Relaxed structures from a DFT study of the step WF5* → WF4* + F* (earlier: WF6 dissociates at its bond to F) on bare Ru(0001)

They can include metastable forms, forms that only their symmetry keeps from distorting, and reference structures, such as a clean host or a free molecule. Many lattices were held, and may come from another functional. Learned potentials proposed many of the starting structures, and made any amorphous part.

A slab (6 F, 64 Ru and 1 W atoms), relaxed in r2SCAN+rVV10 with the first 32 atoms held:
71
Lattice="10.788 0 0 -5.394 9.3427 0 0 0 20" pbc="T T F"
Ru 0 1.557 4.75
Ru 2.697 1.557 4.75
Ru 5.394 1.557 4.75
Ru 8.091 1.557 4.75
Ru -1.348 3.893 4.75
Ru 1.349 3.893 4.75
Ru 4.046 3.893 4.75
Ru 6.743 3.893 4.75
Ru -2.697 6.229 4.75
Ru 0 6.229 4.75
Ru 2.697 6.229 4.75
Ru 5.394 6.229 4.75
Ru -4.045 8.564 4.75
Ru -1.348 8.564 4.75
Ru 1.349 8.564 4.75
Ru 4.046 8.564 4.75
Ru 1.349 0.779 6.876
Ru 4.045 0.779 6.876
Ru 6.743 0.779 6.876
Ru 9.44 0.779 6.876
Ru 0 3.114 6.876
Ru 2.697 3.114 6.876
Ru 5.394 3.114 6.876
Ru 8.091 3.114 6.876
Ru -1.348 5.45 6.876
Ru 1.349 5.45 6.876
Ru 4.046 5.45 6.876
Ru 6.743 5.45 6.876
Ru -2.697 7.786 6.876
Ru 0 7.786 6.876
Ru 2.697 7.786 6.876
Ru 5.394 7.786 6.876
Ru 0.013 1.54 9.012
Ru 2.701 1.558 9.013
Ru 5.405 1.56 8.992
Ru 8.101 1.556 9.02
Ru -1.345 3.89 8.99
Ru 1.358 3.889 9.014
Ru 4.047 3.882 9.013
Ru 6.762 3.891 9
Ru -2.69 6.226 8.968
Ru 0.005 6.218 9.013
Ru 2.708 6.224 8.995
Ru 5.403 6.215 8.998
Ru -1.346 8.545 8.992
Ru -4.033 8.566 9.029
Ru 1.357 8.56 9.004
Ru 4.048 8.572 8.999
Ru 1.364 0.779 11.044
Ru 6.732 0.778 11.045
Ru 9.449 0.796 11.042
Ru 2.715 3.096 11.043
Ru 5.409 3.136 11.04
Ru 6.767 5.436 11.041
Ru 4.058 5.455 11.044
Ru -2.711 7.767 11.046
Ru -0.003 7.829 11.043
Ru 2.75 7.778 11.039
Ru 5.39 7.776 11.046
Ru 4.06 0.772 11.053
Ru 0.011 3.062 11.072
Ru 8.071 3.105 11.057
Ru 1.388 5.439 11.065
Ru -1.387 5.459 11.212
F 5.395 0.017 12.687
F 3.969 7.009 12.691
F 1.155 5.535 13.317
F -0.099 3.329 13.38
W -0.748 5.148 13.39
F -0.93 6.78 14.235
F -2.23 4.484 14.272

A slab (6 F, 64 Ru and 1 W atoms), relaxed in rev-vdW-DF2 with the first 32 atoms held:
71
Lattice="10.788 0 0 -5.394 9.3427 0 0 0 20" pbc="T T F"
Ru 0 1.557 4.75
Ru 2.697 1.557 4.75
Ru 5.394 1.557 4.75
Ru 8.091 1.557 4.75
Ru -1.348 3.893 4.75
Ru 1.349 3.893 4.75
Ru 4.046 3.893 4.75
Ru 6.743 3.893 4.75
Ru -2.697 6.229 4.75
Ru 0 6.229 4.75
Ru 2.697 6.229 4.75
Ru 5.394 6.229 4.75
Ru -4.045 8.564 4.75
Ru -1.348 8.564 4.75
Ru 1.349 8.564 4.75
Ru 4.046 8.564 4.75
Ru 1.349 0.779 6.876
Ru 4.045 0.779 6.876
Ru 6.743 0.779 6.876
Ru 9.44 0.779 6.876
Ru 0 3.114 6.876
Ru 2.697 3.114 6.876
Ru 5.394 3.114 6.876
Ru 8.091 3.114 6.876
Ru -1.348 5.45 6.876
Ru 1.349 5.45 6.876
Ru 4.046 5.45 6.876
Ru 6.743 5.45 6.876
Ru -2.697 7.786 6.876
Ru 0 7.786 6.876
Ru 2.697 7.786 6.876
Ru 5.394 7.786 6.876
Ru 0.012 1.542 9.018
Ru 2.701 1.559 9.019
Ru 5.403 1.561 8.998
Ru 8.1 1.556 9.024
Ru -1.345 3.89 8.997
Ru 1.357 3.891 9.022
Ru 4.047 3.883 9.019
Ru 6.76 3.892 9.002
Ru -2.692 6.227 8.974
Ru 0.004 6.221 9.02
Ru 2.705 6.224 9.003
Ru 5.403 6.216 9.004
Ru -1.347 8.546 8.998
Ru -4.035 8.565 9.033
Ru 1.357 8.56 9.01
Ru 4.047 8.572 9.004
Ru 1.363 0.779 11.061
Ru 4.056 0.775 11.069
Ru 6.735 0.78 11.06
Ru 9.447 0.797 11.057
Ru 0.01 3.064 11.088
Ru 2.714 3.097 11.059
Ru 5.409 3.137 11.055
Ru 8.072 3.105 11.071
Ru 1.383 5.438 11.082
Ru 6.766 5.436 11.055
Ru 4.057 5.45 11.059
Ru -2.712 7.768 11.061
Ru -0.002 7.824 11.058
Ru 2.745 7.779 11.056
Ru 5.394 7.778 11.062
Ru -1.384 5.458 11.222
F 5.403 0.022 12.712
F 3.974 7.01 12.715
F -0.112 3.318 13.422
W -0.762 5.148 13.423
F 1.15 5.549 13.355
F -2.275 4.49 14.285
F -0.965 6.795 14.258

A slab (6 F, 64 Ru and 1 W atoms), relaxed in PBEsol with the first 32 atoms held:
71
Lattice="10.788 0 0 -5.394 9.3427 0 0 0 20" pbc="T T F"
Ru 0 1.557 4.75
Ru 2.697 1.557 4.75
Ru 5.394 1.557 4.75
Ru 8.091 1.557 4.75
Ru -1.348 3.893 4.75
Ru 1.349 3.893 4.75
Ru 4.046 3.893 4.75
Ru 6.743 3.893 4.75
Ru -2.697 6.229 4.75
Ru 0 6.229 4.75
Ru 2.697 6.229 4.75
Ru 5.394 6.229 4.75
Ru -4.045 8.564 4.75
Ru -1.348 8.564 4.75
Ru 1.349 8.564 4.75
Ru 4.046 8.564 4.75
Ru 1.349 0.779 6.876
Ru 4.045 0.779 6.876
Ru 6.743 0.779 6.876
Ru 9.44 0.779 6.876
Ru 0 3.114 6.876
Ru 2.697 3.114 6.876
Ru 5.394 3.114 6.876
Ru 8.091 3.114 6.876
Ru -1.348 5.45 6.876
Ru 1.349 5.45 6.876
Ru 4.046 5.45 6.876
Ru 6.743 5.45 6.876
Ru -2.697 7.786 6.876
Ru 0 7.786 6.876
Ru 2.697 7.786 6.876
Ru 5.394 7.786 6.876
Ru -2.695 6.229 8.947
Ru 0.012 1.542 8.991
Ru 2.701 1.559 8.993
Ru 5.404 1.561 8.972
Ru 8.1 1.557 8.999
Ru -1.344 3.888 8.975
Ru 1.358 3.89 8.998
Ru 4.047 3.884 8.994
Ru 6.761 3.891 8.978
Ru 0.007 6.222 8.999
Ru 2.704 6.224 8.976
Ru 5.402 6.216 8.977
Ru -1.347 8.545 8.973
Ru -4.035 8.567 9.006
Ru 1.357 8.559 8.986
Ru 4.046 8.573 8.978
Ru 1.362 0.78 11.007
Ru 4.062 0.772 11.014
Ru 6.727 0.78 11.008
Ru 9.448 0.798 11.005
Ru 0.015 3.059 11.046
Ru 2.716 3.096 11.008
Ru 5.412 3.138 11.003
Ru 8.068 3.106 11.023
Ru 1.39 5.435 11.04
Ru 6.767 5.436 11.004
Ru 4.056 5.458 11.006
Ru -2.714 7.766 11.009
Ru -0.006 7.834 11.014
Ru 2.753 7.777 11.004
Ru 5.387 7.776 11.009
Ru -1.392 5.46 11.139
F 5.393 0.028 12.638
F 3.983 7.017 12.64
F -0.062 3.289 13.329
W -0.7 5.113 13.318
F 1.205 5.501 13.268
F -2.177 4.462 14.216
F -0.874 6.733 14.185
